Calculated properties

## iridium monosilicide (IrSi) (space group Pnma), vacancy-mediated migration of Mo, on Ir's site, paired with a vacancy of Ir, axes b < a < c
RPBE on r²SCAN geometries results
remark: the same calculation in r2SCAN missed its lab check; an upper bound
Ea for diffusion at constant cv: 2.46 eV

## intermediate in the gas-phase ligand metathesis WH2Cl4 + BH3 → WH3Cl3 + BH2Cl, singlet, with both the old and the new bonds
ωB97X-D3(BJ) results
d(B–Cl) for the bond formed by the reaction: 1.91 Å
B-Cl Mayer bond order (bond formed by the reaction): 0.82

## MgO (space group Fm-3m), Ti on Mg's site next to a vacancy of O, charge 0, spin 1, about C4v symmetry, nucleus: O with 6 Mg at 2.09 to 2.12 Å, 3.59 Å from the atom with the most spin, mean of 4 alike
DD-PBE0 on HSE06 geometries results
¹⁷O isotropic hyperfine coupling constant: -2.21 MHz
A_dip(¹⁷O) (A∥ = A_iso + 2A_dip): -0.69 MHz
¹⁷O quadrupole coupling constant: -0.02 MHz
site spin magnetisation (Voronoi-cell integration): 0.007 electrons

## β-phase Si3N4 (0001) surface with areal densities of 6.0 NH2/nm² and 6.0 NH/nm², band of the symmetric N-H stretch of NH2 bonded to Si (one mode per cell) at the reacting site before the step N-H* + N-Hf(NH2)3* → (N)2Hf(NH2)2* + NH3 (earlier: HfCl4 binds at N-H and loses Cl as HCl, then NH3 replaces the grafted group's Cl with NH2, releasing HCl (three times)), 1.5 nm² cell
PBEsol results
remark: not checked against measurements; rough, from few k-points
in-plane infrared intensity Ix + Iy per cell: 62 km/mol